crystal	system	method	remark	result
Pt(C2H5)F5_ads on platinum (111)	-	r2SCAN+rVV10//rev-vdW-DF2	the same calculation in rev-vdW-DF2 missed its lab check	ΔE_form (ref. Pt(s), CH4(g), HF(g), H2(g)) 4.33 eV
Rh(CH2CHCH2)(CH2CHCH) adsorbed on the I-precovered (3.0 nm⁻²), Al/Rh-terminated RhAl(110) surface	1.01 nm² cell	RPBE//rev-vdW-DF2	the same calculation in rev-vdW-DF2 missed its lab check on clean surfaces	E_f [reference phases: Rh(s), CH4(g), H2(g)] 7.60 eV; change in adsorption energy relative to the clean surface (positive = weaker binding) 0.67 eV
additional O adatom on Ir(211) already carrying 5.5 O atoms/nm²	1.82 nm² cell	rev-vdW-DF2	this method missed its lab check on clean surfaces; the search may have missed a lower arrangement of the layer	formation energy referenced to gas-phase H2O and H2 0.83 eV
atomic Co adsorbed on Co/Si-terminated CoSi(100) precovered with 12.8 Si per nm²	1.17 nm² cell	RPBE//rev-vdW-DF2	the same calculation in rev-vdW-DF2 missed its lab check on clean surfaces; the surface itself rearranges	E_f vs. bulk Co -0.17 eV; change in adsorption energy relative to the clean surface (positive = weaker binding) -1.13 eV
OOH on Rh(111) with 6.0 preadsorbed Cl atoms per nm²	1.01 nm² cell	optB88-vdW//rev-vdW-DF2	the same calculation in rev-vdW-DF2 missed its lab check on clean surfaces; an adsorbed state may be short-lived	formation energy referenced to gas-phase H2O and H2 3.32 eV
atomic N adsorbed on Al/Co-terminated CoAl(110) precovered with 4.4 N per nm²	0.91 nm² cell	RPBE//rev-vdW-DF2	the same calculation in rev-vdW-DF2 missed its lab check on clean surfaces; the program warned about an electronic state; the layer rearranges into a higher form than its reference, and a lower one may exist	formation energy referenced to gas-phase NH3 and H2 1.26 eV; change in adsorption energy relative to the clean surface (positive = weaker binding) 0.65 eV
SiFI2 surface species on NiSi(010) with Ni and Si in the outermost layer (axis lengths b < a < c)	-	optB88-vdW//rev-vdW-DF2	the same calculation in rev-vdW-DF2 missed its lab check	formation energy ΔEf with respect to gaseous HF, SiH4, HI and H2 -4.09 eV
Al(dmap) adsorbed on Al-terminated Ni2Al3(10-11)	dmap: 1-dimethylamino-2-propoxide	rev-vdW-DF2	this method missed its lab check	ΔE_form, energy zero set by solid Al and CH4, H2O, NH3 and H2 gases 2.18 eV
RhCp adsorbed on Si-terminated MnP-type RhSi(011) (axes b < a < c) precovered with 15.2 Si per nm²	1.58 nm² cell	RPBE//rev-vdW-DF2	the same calculation in rev-vdW-DF2 missed its lab check on clean surfaces	E_f [reference phases: Rh(s), CH4(g), H2(g)] 5.24 eV; change in adsorption energy relative to the clean surface (positive = weaker binding) -0.14 eV
SiI3* on tetragonal MoSi2(110) (Mo/Si termination)	-	r2SCAN+rVV10//rev-vdW-DF2	the same calculation in rev-vdW-DF2 missed its lab check	formation energy taking HI(g), SiH4(g) and H2(g) as reference states -4.91 eV
O adsorbed as a single atom on IrAl(110) with Al/Ir termination and 11.7 Al per nm² preadsorbed	1.02 nm² cell	rev-vdW-DF2	this method missed its lab check on clean surfaces	formation energy referenced to gas-phase H2O and H2 -2.08 eV; change in adsorption energy relative to the clean surface (positive = weaker binding) -1.71 eV
Mo(PhEt) adsorbed on Mo(321) precovered with 13.2 O per nm²	1.67 nm² cell, PhEt: ethylbenzene	r2SCAN+rVV10//rev-vdW-DF2	the same calculation in rev-vdW-DF2 missed its lab check on clean surfaces; the layer has a lower arrangement that the search missed	E_f [reference phases: Mo(s), CH4(g), H2(g)] 6.25 eV